Computed values

- first intermediate along the pathway for aqueous In–As cleavage by HF in InAs modeled as the In(OH)2(H2O)-AsH2 cluster, no further explicit waters, etchant at 1 mol/L, a path on which the metal first binds the new group; at this point: with the bond whole and no new group other than water on the metal: B3LYP-D4/C-PCM indium–arsenic separation along the bond to the leaving group 2.644 Å